Computed values

At the PBEsol level, Cu4Zr2Se3S3 (space group Cm, No. 8) (remark: without LO-TO splitting) shows a highest Γ-point phonon frequency of 362 cm-1. At the HISS level, Cu2ZnSnSe4 (space group I-42m) (-1% biaxial strain in the (110) plane) shows a calculated min. direct gap of 1.187 eV, an E_strain of 1.810 meV atom⁻¹ and an average in-plane stress (tensile positive) of -1.259 GPa. In experiments on unstrained Cu2ZnSnSe4 (tetragonal, I-4), the band gap is 1.0 eV. At the HISS level, Co3Si (space group Pm-3m) (-0.75% biaxial strain in the (111) plane) shows a magnetic moment per atom of 1.23 μB/atom. At the SevenNet-0 (machine-learned potential) level, Sc2ZrPdPt2 (space group C2/c, No. 15) (+2% biaxial strain in the (001) plane) shows an E_strain of 6.678 meV atom⁻¹ and an average in-plane stress (tensile positive) of 2.691 GPa. At the rev-vdW-DF2 level, Ti3S3SeTe2 (space group P31m) shows an electronic density of states near the Fermi level (within about 0.2 eV) of 0.388 states/eV per atom. At the PBEsol level, ordered Ge0.25Si0.75 (space group P3m1, No. 156) (at 4 GPa) shows a lowest Γ-point phonon frequency excluding acoustic modes (imaginary reported as negative) of 71.82 cm-1 and a κL perpendicular to c at room temperature of 69.38 W/mK. Experimentally, Ge0.25Si0.75 (alloy, amorphous) has a thermal conductivity of 0.76 W/(m K) (298 K, sputtered film, out-of-plane). According to r²SCAN, CsCl-type CoSi (space group Pm-3m) has a magnetic moment per atom of 0.47 μB/atom. At the HSE06 level, Ti4Cu (space group I4/m) shows a lowest Γ-point phonon frequency excluding acoustic modes (imaginary reported as negative) of -108.2 cm-1. At the HSE06 level, SrMg2PAs (space group P3m1, No. 156) (remark: without LO-TO splitting) shows a highest Γ-point phonon frequency of 301 cm-1. According to PBEsol, Ti4NbCo (space group P4/mmm, No. 123) has a magnetic moment per atom of 0.03 μB/atom. At the r²SCAN level, ScMg3AlO6 (space group R3m, No. 160) shows a heat of formation of -3.20 eV per atom. According to PBEsol, YPO2S (space group P3m1, No. 156) has a lowest Γ-point phonon frequency excluding acoustic modes (imaginary reported as negative) of -312.7 cm-1, a mean electronic dielectric constant ε∞ of 7.971, a direction-averaged n(0) of 2.823 and an optical anisotropy Δn (ne − no) of -0.129. According to PBEsol, RuCu4Al5 (space group P4/mmm, No. 123) has a heat of formation of -0.32 eV per atom. At the LDA level, Mo2InGaO6 (space group Pm, No. 6) (remark: doubtful) shows a spin polarization near EF of 10.85 %. At the GFN1-xTB (tight binding) level, GaAl2P3 (space group C2221) shows a cell volume per atom of 21.8 Å³/atom. At the r²SCAN level, CaInLaGa (space group F-43m, No. 216) shows an electronic density of states near the Fermi level (within about 0.2 eV) of 0.639 states/eV per atom, a mean carrier speed at the Fermi energy of 5.608 10⁵ m/s, a polarization-averaged intraband plasma energy of 4.725 eV and a (ρλ)_avg over directions of 14.47 10⁻¹⁶ Ω m². According to WC, Zr2WN3 (space group P-3m1, No. 164) has an electronic density of states near the Fermi level (within about 0.2 eV) of 0.455 states/eV per atom. According to PBEsol, Na2HgSnS3Te (space group Cm, No. 8) has a calculated Eg of 0.57 eV. At the r²SCAN level, Zr2CSn (space group R-3m, No. 166) shows a volumetric mass density of 7.126 g/cm^3, a ⟨dNN⟩ of 2.514 Å, a unit cell dimension a of 3.391 Å, a unit-cell parameter c of 21.99 Å and an average nearest-neighbor distance at the 3-coordinate Zr site of 2.311 Å. When Zr2CSn (P63/mmc) is measured, the density is 7.2 g/cm³ (theoretical density from lattice parameters). According to rVV10, YFCl2 (space group P6_3/mmc, No. 194) (remark: without LO-TO splitting) has a highest Γ-point phonon frequency of 385 cm-1. At the HSE06 level, In2AlN3 (space group P3m1) shows a calculated min. direct gap of 1.366 eV. At the PBEsol level, TaV2W2Mo (space group Amm2) (on the lattice of TaNb2W2Mo) shows an electronic density of states near the Fermi level (within about 0.2 eV) of 1.005 states/eV per atom, a polarization-averaged intraband plasma energy of 5.866 eV and a (ρλ)_avg over directions of 7.340 10⁻¹⁶ Ω m². At the PET-MAD-S 1.6 (machine-learned potential) level, PbSi3Ge4 (space group R3m, No. 160) (-2.25% biaxial strain in the (0001) plane, other dimensions held) shows a lowest Γ-point phonon frequency excluding acoustic modes (imaginary reported as negative) of 32.08 cm-1. According to LDA, Nb2Mn (space group I4/mcm, No. 140) has a magnetic moment per atom of 0.00 μB/atom.